Simulation summary

[r2SCAN+rVV10] triclinic CuTiTeO5 (P-1): largest local moment = 0.68 Bohr magnetons, saturation magnetization = 0.00 T, energy gain of the FM state over the most stable alternative spin configuration = -1 meV per magnetic atom
[GGA-PBEsol] FeV2N3 (P-6m2): largest local moment = 2.20 Bohr magnetons, saturation magnetization = 0.00 T, magnitude of the spin polarization at the Fermi level = 0.00 %, energy gain of the FM state over the most stable alternative spin configuration = -17 meV per magnetic atom
[r2SCAN meta-GGA] hexagonal TaMoFe4 (P63mc): largest local moment = 2.67 Bohr magnetons, saturation magnetization = 1.50 T, magnitude of the spin polarization at the Fermi level = 10 %, energy gain of the FM state over the most stable alternative spin configuration = 38 meV per magnetic atom
[r2SCAN+U+rVV10] CuFeBr4 (P-42c): largest local moment = 3.83 Bohr magnetons, saturation magnetization = 0.00 T, energy gain of the FM state over the most stable alternative spin configuration = -8.2 meV per magnetic atom
[r2SCAN+U] orthorhombic LaMnHfO5 (Pna21): largest local moment = 3.34 Bohr magnetons, saturation magnetization = 0.00 T, energy gain of the FM state over the most stable alternative spin configuration = -4 meV per magnetic atom
[r2SCAN meta-GGA] YIn3N4 (P-3m1) (remark: the magnetic order is undecided): largest local moment = 0.24 Bohr magnetons, saturation magnetization = 0.01 T, magnitude of the spin polarization at the Fermi level = 62 %, energy gain of the FM state over the most stable alternative spin configuration = 0.0 meV per magnetic atom
[HSE06 hybrid DFT] rhombohedral Cu3NiO6 (R3): largest local moment = 1.52 Bohr magnetons, saturation magnetization = 0.13 T
[r2SCAN meta-GGA] TiFe3Co4 (P4/mmm): largest local moment = 3.12 Bohr magnetons, saturation magnetization = 1.85 T, magnitude of the spin polarization at the Fermi level = 10 %, energy gain of the FM state over the most stable alternative spin configuration = 221 meV per magnetic atom